Simulation summary

crystal, space group, system, functional, remark, result, experiment
Ti2CoCu, "P21/m, monoclinic", -, r²SCAN, -, density of states within about 0.2 eV of the Fermi energy 0.959 states/eV per atom, -
Sn3S4Se2, "Cm, monoclinic", "freestanding sheet, thickness of 2 layers", vdW-DF-cx, doubtful, E_vac − E_CBM 5.4 eV, -
Sr2HfTiO6(100) slab, "I4/m, tetragonal", slab thickness = 8.5 Å, GGA-PBE, -, surface energy per unit area 1.0 J m⁻², -
Ti2GeSi3, C2, "neutral Ti vacancy (next to 2 Ge and 8 Si), 36-atom cell, from the pure elements", GGA-PBEsol, -, formation energy 3.8 eV, -
Hf9Zr, "P-6m2, hexagonal", -, GGA-PBE, -, density of states within about 0.4 eV of the Fermi energy 0.898 states/eV per atom, -
Ge2S3Se, -, sheet, LDA, doubtful, E_vac − E_CBM 5.9 eV, -
Ge2N2O, "Cmc21, orthorhombic", "H_O center, x_H = 25%", HSE06, -, calculated largest spacing between adjacent energy levels near the Fermi level 1.882 eV; calculated HOMO-LUMO energy gap ΔE_HL 0.918 eV; total spin moment per cell 1 Bohr magnetons; maximum local spin moment 0.206 Bohr magnetons, -
diamond (C), -, -, MACE-MPA-0 (machine-learned potential), -, Voigt–Reuss–Hill shear modulus 401.3 GPa; Hill Young's modulus E_H 876.9 GPa; single-crystal elastic constant C11 738.1 GPa; single-crystal elastic constant C12 169.2 GPa; single-crystal elastic constant C44 505.3 GPa; Poisson's ratio (Voigt–Reuss–Hill average) 0.093, "shear modulus 535.7 GPa (diamond, isotropic polycrystal average), Young's modulus 1200 GPa (diamond, approximate value), C11 1076 GPa (diamond, single crystal, 298 K, adiabatic), C12 125.2 GPa (cubic, 298 K), C44 576 GPa (cubic, single crystal), Poisson's ratio 0.07 (diamond, CVD)"
hexagonal close-packed Ru(11-20) slab, -, slab thickness = 8.2 Å, GGA-PBE, -, surface energy per unit area 3.4 J m⁻², -
CsSrCl3(110) slab, "Cmcm, orthorhombic", slab thickness = 12.4 Å, HSE06@PBE, -, E_vac − E_CBM 1.6 eV, -
SrMgHfTiO6, "Pmm2, orthorhombic", -, GGA-PBEsol, -, average electron effective mass 0.77 m0, -
HfZr3O8, "Pmm2, orthorhombic", -, r²SCAN, -, unit-cell edge length a 3.593 Å; b 7.184 Å; cell parameter along the c axis 5.213 Å, -
CsCNS(100) slab, "Pnma, orthorhombic", slab thickness = 7.9 Å, HSE06@PBE, -, E_vac − E_CBM 1.1 eV, -
Sn3Si(11-20) slab, "R3m, rhombohedral", 9.0 Å layer with hydrogen surface passivation, GGA-PBE, -, E_vac − E_VBM 4.6 eV, -
AlB2, "P6/mmm, hexagonal", -, SevenNet-0 (machine-learned potential), -, atomic volume 9 Å^3/atom, -
Bi4S3Te3, -, "I_S center (3-fold site) in a sheet, 1-in-6 replacement", LAK, doubtful, work function Φ 4.3 eV, -
ZrSe3, "P21/m, monoclinic", "freestanding sheet, thickness of 2 layers", r²SCAN+D3(BJ), -, E_vac − E_VBM 5.6 eV, -
InGaAlN3, P21, "(001) surface, 9.8 Å film", PBEsol+D3, -, E_vac − E_VBM 6.2 eV, -
Cs3RbF4, "Pm-3m, cubic", -, PET-MAD-S 1.6 (machine-learned potential), -, E_form -2.9 eV atom⁻¹, -
Cu2Sb, P4/nmm, "(100) surface, 9.9 Å film", GGA-PBEsol, -, average nearest-neighbor distance 2.527 Å; separation of the film's two opposite outermost atomic planes 8.082 Å; closest atom–atom distance 2.459 Å, -
Si3C(11-20) slab, "R3m, rhombohedral", slab thickness = 6.8 Å, LDA, -, calculated electronic band gap 0.0 eV, -
Hg2ZnTe3, "C2, monoclinic", "Ag_Hg center, 1-in-8 replacement", GGA-PBE, -, substitution energy 0.5 eV, -
Hf2Ge, "I4/mcm, tetragonal", "O_i^{0} center, 24-atom host supercell", GGA-PBEsol, -, displacement d_max of the most displaced host atom 0.100 Å, -
MoSeTe, "P-6m2, hexagonal", -, LDA, -, calculated largest spacing between adjacent energy levels near the Fermi level 0.636 eV; calculated HOMO-LUMO energy gap ΔE_HL 0.636 eV, -
Ni8Ag2Cu2SnSb3, "I4/mmm, tetragonal", -, PET-OMat-S (machine-learned potential), -, E_form 0.0 eV atom⁻¹, -
SiO2, "C2, monoclinic", -, GGA-PBE, -, unit-cell edge length a 7.664 Å; b 12.06 Å; cell parameter along the c axis 4.963 Å, -
SrZn2Sb2, P-3m1, -, r²SCAN+D4, doubtful, density of states within about 0.2 eV of the Fermi energy 0.018 states/eV per atom, -
B2 LiAg, -, -, GGA-PBE, -, density of states within about 0.2 eV of the Fermi energy 0.292 states/eV per atom, -
KAlTe2, "I4/mcm, tetragonal", "Ge_Al center, (001)-oriented, in-plane biaxial strain of -2%, 1 of 8 sites doped", r²SCAN, doubtful: it includes the strain energy of another functional's geometry, substitution energy 1.9 eV, -
MgCd2ZnS4(11-20) slab, "P3m1, trigonal", slab thickness = 10.0 Å, PW91, -, E_vac − E_CBM 3.7 eV, -
ScGe2SbSe5, P3m1, -, rev-vdW-DF2, doubtful, average electron effective mass 0.58 m0, -
Cs3La3Si2I4, "Cc, monoclinic", "Ca_La center (site 1 of 3), 1-in-6 replacement", GGA-PBE, -, substitution energy 0.3 eV, -